Computed values

Formula & Symmetry & System & Method & Result & expt. \\
\hline
vacancy-ordered double perovskite Rb2PdI6 & - & - & r²SCAN+rVV10 & density 5.00 g/cm³; energy above competing phases -10 meV/atom; cohesive energy 2.53 eV/atom & - \\
K2TcO4 & I4/mmm & - & r2SCAN meta-GGA & density 3.93 g/cm³; energy above competing phases 79 meV/atom; cohesive energy 4.53 eV/atom & - \\
SmNi3Sn2 & P6/mmm & - & GGA-PBE & shear modulus 35 GPa; Young's modulus 96 GPa & - \\
RbLi3O2 & C2/m & - & HSE06 hybrid DFT & theoretical least direct gap 4.76 eV & - \\
CsK3Se & P63/mmc & - & GGA-PBE & volume 71.2 Å³ per atom & - \\
Lu2Al2C3 & R-3m & - & r²SCAN+D3 & theoretical band gap 0.00 eV & - \\
LiNiVO4 & Imma & - & r²SCAN+U & theoretical band gap 2.85 eV & - \\
LiMnF3 & R3c & - & r²SCAN+U & magnetic moment 0.00 μB per atom & - \\
Rb2LiAs & Cmcm & - & r²SCAN+rVV10 & magnetic moment 0.00 μB per atom & - \\
cubic perovskite CsMnF3 & - & - & DFT (HSE06) & band gap of the HSE06 run from which G0W0 starts 6.04 eV & - \\
Sr2Ir3Al & P63/mmc & - & r2SCAN meta-GGA & density 11.25 g/cm³; cohesive energy 5.19 eV/atom; states at Fermi level 0.497 per eV per atom & - \\
CuCoMnF6 & P42nm & - & r²SCAN+U & largest atomic moment 4.16 μB; magnetisation 0.00 T; lead of parallel spins over the best other order -40.2 meV per magnetic atom & - \\
Li2SiTeO6 & R3 & - & r2SCAN meta-GGA & magnetic moment 0.00 μB per atom & - \\
BaVS3 & Cmc21 & - & r²SCAN+rVV10 & density 4.22 g/cm³; energy above competing phases 3 meV/atom; cohesive energy 4.96 eV/atom & BaVS3 (hexagonal, P63/mmc): density 4.28 g/cm³ (X-ray diffraction) \\
Y2ReOs3 & P63/mmc & - & GGA-PBE & formation energy -0.28 eV per atom & - \\
TlLaO2 & R-3m & - & PBEsol, harmonic & lowest optical phonon at Γ (negative if imaginary) by PBEsol 33 cm⁻¹; highest phonon at Γ without the LO shift by PBEsol 457 cm⁻¹; lowest phonon among the waves that double the cell (negative if imaginary) by PBEsol 15 cm⁻¹; most imaginary phonon (negative, or 0 if there is none) by PBEsol 0 cm⁻¹; top of the phonon spectrum by PBEsol 529 cm⁻¹; mean phonon frequency by PBEsol 201 cm⁻¹ & - \\
LiAuF6 & R-3 & - & HSE06 hybrid DFT & theoretical band gap 4.27 eV & - \\
cubic MnV2O4 & - & - & r2SCAN meta-GGA & density 4.85 g/cm³; cohesive energy 5.89 eV/atom & density 4.76 g/cm³ (cubic spinel, pycnometry) \\
Ruddlesden-Popper Sr3Cr2O7 & - & - & GGA-PBE & density 5.36 g/cm³; energy above competing phases 8 meV/atom; cohesive energy 5.38 eV/atom; states at Fermi level 0.54 per eV per atom & - \\
BaSc2OF6 & P4/mbm & - & HSE06 hybrid DFT & theoretical least direct gap 5.82 eV & - \\
KNaTi2O5 & Cmme & - & r2SCAN meta-GGA & density 3.05 g/cm³; energy above competing phases 72 meV/atom; cohesive energy 5.68 eV/atom & - \\
NaCr3O6 & C2/c & - & GGA-PBE & largest atomic moment 2.24 μB; magnetisation 0.00 T; lead of parallel spins over the best other order -13 meV per magnetic atom & - \\
NaInF4 & I41/amd & compare: structure & GGA-PBEsol & volume in PBEsol 12.10 Å³ per atom; formation energy in PBEsol -2.594 eV per atom & - \\
LuThTeBr5 & Pm & - & HSE06 hybrid DFT & theoretical least direct gap 2.29 eV & - \\
K2SeBr6 & P-3 & - & optB86b-vdW & density 3.72 g/cm³ & - \\
Ta3Co2Ni4Ga3 & I4/mmm & - & r2SCAN meta-GGA & shear modulus 72 GPa; Young's modulus 194 GPa & - \\
Ti3Sn & Pm-3n & - & r2SCAN meta-GGA & density 5.96 g/cm³; energy above competing phases -55 meV/atom; cohesive energy 4.67 eV/atom; states at Fermi level 0.61 per eV per atom & Ti3Sn (P63/mmc): density 6 g/cm³ \\
CsCaMg3P3 & Pmm2 & - & HSEsol & theoretical least direct gap 2.07 eV; density 2.64 g/cm³; energy above competing phases 175 meV/atom & - \\
RbClO4 & P21/m & - & HSE06 hybrid DFT & theoretical least direct gap 7.83 eV & - \\
BeB2C2 & Imm2 & - & HSE06 hybrid DFT & theoretical least direct gap 1.62 eV; density 2.33 g/cm³; energy above competing phases 63 meV/atom & - \\
Mn6FeAlSi2 & I4/m & - & r2SCAN meta-GGA & formation energy -0.24 eV per atom & - \\
LuTaTc2 & Fm-3m & - & r2SCAN meta-GGA & density 13.45 g/cm³; energy above competing phases 189 meV/atom; cohesive energy 6.38 eV/atom; states at Fermi level 1.01 per eV per atom & - \\